compound, space group, system, theory, remark, energy ħω_pl of the lowest plasma resonance (highest-conductivity or mean polarisation) [eV]
Chevrel-phase YMo6S8, R-3, -, "r2SCAN, for the best-conducting or the mean polarisation", above a zero of ε1 at 0.54 eV that is too damped to count, 21.58
Y3Ag4Si4, Immm, -, "r2SCAN, for the best-conducting or the mean polarisation", -, 14.53
CMo2Ti, I4/mmm, "wavelength: 450, thickness: 10", "PBE, for the best-conducting or the mean polarisation", -, 21.86
GaNiY, Pnma, -, "r2SCAN, for the best-conducting or the mean polarisation", -, 14.06
PdV2, Fmmm, -, "r2SCAN, for the best-conducting or the mean polarisation", -, 10.19
In3Y5, P63/mcm, "wavelength: 633, thickness: 10", "r2SCAN, for the best-conducting or the mean polarisation", -, 12.45
Tl3Ag2Te6, I4/mmm, "wavelength: 633, thickness: 10", "PBEsol, for the best-conducting or the mean polarisation", above a zero of ε1 at 2.30 eV that is too damped to count, 12.22
AsPtSr, I41md, -, "r2SCAN, for the best-conducting or the mean polarisation", -, 13.87
GePtZn, Pnma, "wavelength: 633, thickness: 10", "PBEsol, for the best-conducting or the mean polarisation", above a zero of ε1 at 2.81 eV that is too damped to count, 15.70
PTaV, I4/mmm, "wavelength: 450, thickness: 10", "PBEsol, for the best-conducting or the mean polarisation", -, 22.15
Ga2NiY, Cmcm, -, "r2SCAN, for the best-conducting or the mean polarisation", -, 13.94
LiMgIn2, I4/mmm, "wavelength: 300, thickness: 10", "PBEsol, for the best-conducting or the mean polarisation", -, 11.12
HfRe2Si, Fm-3m, -, "r2SCAN, for the best-conducting or the mean polarisation", -, 23.14
TiP-type ZrAs, P63/mmc, -, "r2SCAN+rVV10, for the best-conducting or the mean polarisation", -, 18.78
SrTl5, Cmmm, "wavelength: 532, thickness: 10", "PBEsol, for the best-conducting or the mean polarisation", -, 9.96
AsPtS, P213, -, "r2SCAN, for the best-conducting or the mean polarisation", above a zero of ε1 at 1.53 eV that is too damped to count, 21.35
CIn6Sc2Sn, R-3m, -, "r2SCAN, for the best-conducting or the mean polarisation", -, 12.12
PdSn4, Im-3m, -, "r2SCAN, for the best-conducting or the mean polarisation", -, 12.83
Pd5In4Ga, P4/mmm, -, "r2SCAN, for the best-conducting or the mean polarisation", above a zero of ε1 at 3.79 eV that is too damped to count, 12.77
SeSiZr, P4/nmm, -, "r2SCAN+rVV10, for the best-conducting or the mean polarisation", above a zero of ε1 at 1.50 eV that is too damped to count, 19.77
SrAlSi3, I4mm, -, "r2SCAN, for the best-conducting or the mean polarisation", -, 14.44
Zr3O, P6322, "wavelength: 633, thickness: 10", "r2SCAN, for the best-conducting or the mean polarisation", -, 8.87
ScMo2AlC2, P63/mmc, -, "r2SCAN, for the best-conducting or the mean polarisation", above a zero of ε1 at 0.50 eV that is too damped to count, 21.66
MgPdGa, Pnma, -, "r2SCAN, for the best-conducting or the mean polarisation", -, 14.89